Formula; Symmetry; System; Method; Remark; Result; experiment
IrRh2CoAl4; R-3m; (10-10) surface, 4.8 Å film; HSE06; -; magnetization M 0.2 μB/atom; -
FeLa₂O₆Sn; #148; -; HSE06; "not the ground state; doubtful"; calculated largest eigenvalue gap in the neighborhood of the Fermi level 2.998 eV; -
Cu₄Pd₇Ti; #164; -; MACE-MPA-0 (machine-learned potential); -; wavenumber of the lowest-lying optical phonon at the Brillouin zone centre (negative if imaginary) 52.21 cm^-1; -
AlCo₃Cu₂Ni₆; #71; -; OFR2; -; "DOS near EF (about ±0.4 eV) 0.996 states/eV per atom; spin polarization around the Fermi energy -55.21 %; max. atomic spin moment ms 1.843 μ_B"; -
K5H4F; Immm; O substituting for F, 1 in 5; r2SCAN; -; "M_tot per cell 1 μ_B; max. atomic spin moment ms 0.928 μ_B"; -
Ta₅Te₂; #139; 2D slab, 2-layer stack; r2SCAN+D3(BJ)-ATM; -; calculated bandgap 0.0 eV; -
CdMgSe₄Zn₂; #25; -; DD-r2SCANH; -; "calculated largest eigenvalue gap in the neighborhood of the Fermi level 2.813 eV; calculated gap between the highest occupied and lowest unoccupied levels 2.813 eV"; -
CoFeSi₂Sr; #119; -; PBEsol; -; heat of formation -0.5 eV/atom; -
vanadium; -; (111)-oriented slab, ≈8-Å-thick layer; HSE06; -; calculated bandgap 0.0 eV; -
Fe₂Ge₂Th; #139; -; r2SCAN-L; doubtful: it includes the strain energy of another functional's geometry; heat of formation -0.4 eV/atom; -
BiBr₂Ca₈SbTe₄; #21; -; TM; -; "onset energy of strong light absorption (abs. coeff. 10/μm) 2.071 eV; optical reflectivity at a wavelength of 589 nm 29.52 %; real refractive index (589 nm) 3.293; optical constant k at λ = 589 nm 0.510; real refractive index (193 nm) 1.420; optical constant k at λ = 193 nm 1.825"; -
BiClMnS₂; #62; -; r2SCAN; not the ground state; max. atomic spin moment ms 4.513 μ_B; -
FeNi₄Pt₃; #71; (0 1 0) facet, thickness t = 5.6 Å; r2SCAN; -; surface formation energy 2.3 J m⁻²; -
C₅MoNb₂W₂; #156; neutral antisite tungsten on the molybdenum sublattice (W_Mo), 40 atoms/cell; PBEsol; -; DOS near EF (about ±0.4 eV) 0.420 states/eV per atom; -
Sr2AuCu; P21/m; -; PET-MAD-S 1.6 (machine-learned potential); -; bulk modulus B0 36 GPa; -
CaInNSr; #63; (0 0 1) facet, thickness t = 7.4 Å; HSE06; -; calculated bandgap 0.0 eV; -
SrAl2Ge2O8; P-3; (10-11) surface, 11.9 Å film; vdW-DF3-opt1; -; valence band maximum below the vacuum level 6.2 eV; -
Al₂B₃InN₆; #8; neutral aluminum-site vacancy (V_Al) (4-fold site), 36 atoms/cell; r2SCAN; doubtful: the moment doesn't fit the electron count, so bands are partly filled on this k-mesh; "M_tot per cell 2.333 μ_B; max. atomic spin moment ms 0.479 μ_B"; -
Al₂N₈Si₃Zn₃; #6; carbon-on-nitrogen substitution (C_N) (site 7 of 8), C doping level: 6.25%; HSE06; -; DOS near EF (about ±0.4 eV) 0.065 states/eV per atom; -
SrCa3Zn8; P3m1; neutral Sr-on-Ca antisite (next to 3 Ca, 1 Sr and 12 Zn), 36-atom cell, from the pure elements; PET-OMAD-S (machine-learned potential); -; formation enthalpy 0.4 eV; -
Li₁₄N₆O₃P₂; #147; neutral lithium-site vacancy (V_Li) (9-fold site), 25-atom cell, chemical potentials of the pure elements; r2SCAN; -; formation enthalpy 2.3 eV; -
Pb₂Se₃Sn₂Te; #47; bismuth-on-tin substitution (Bi_Sn), 1/8 substitution; HSE06; doubtful: it includes the strain energy of another functional's geometry; substitutional energy 0.7 eV; -
CdPbSn₂Te₄; #12; (0 1 0) facet, thickness t = 8.8 Å; HSE06; -; valence band maximum below the vacuum level 4.9 eV; -
tantalum disulfide; #166; platinum-on-tantalum substitution (Pt_Ta), 1/8 substitution; LDA; doubtful: it includes the strain energy of another functional's geometry; substitutional energy 3.0 eV; -
Br₂S₂Zr; -; 2D slab; HISS; -; "calculated largest eigenvalue gap in the neighborhood of the Fermi level 2.931 eV; calculated gap between the highest occupied and lowest unoccupied levels 2.931 eV"; -
As₄Cd₂Ge; #62; lithium-on-arsenic substitution (Li_As) (4-fold site), 1/16 substitution; LDA; doubtful: it includes the strain energy of another functional's geometry; substitutional energy 0.2 eV; -
aluminum nitride; -; ruthenium-on-aluminum substitution (Ru_Al), 1/36 substitution; r2SCAN; -; "M_tot per cell 1 μ_B; max. atomic spin moment ms 0.559 μ_B"; -
Co₂LaY; #38; -; optB86b-vdW; -; "DOS near EF (about ±0.2 eV) 1.032 states/eV per atom; average Fermi velocity 1.727 10⁵ m/s"; -
Cs2ZnCdAs2; P-4m2; -; PBEsol; -; θD^el 161.4 K; -
SrGa2S4; Cccm; -; r2SCAN+D3(BJ); -; "calculated largest eigenvalue gap in the neighborhood of the Fermi level 3.129 eV; calculated gap between the highest occupied and lowest unoccupied levels 3.129 eV"; SrGa2S4 (orthorhombic, Fddd): band gap = 4.4 eV
CaV2O5; Pmmn; -; Hartree-Fock; not the ground state; max. atomic spin moment ms 1.090 μ_B; -
Mg2Sc3Cu; P4/mmm; Li substituting for Mg, 1 in 8; HSE06; -; DOS near EF (about ±0.4 eV) 0.597 states/eV per atom; -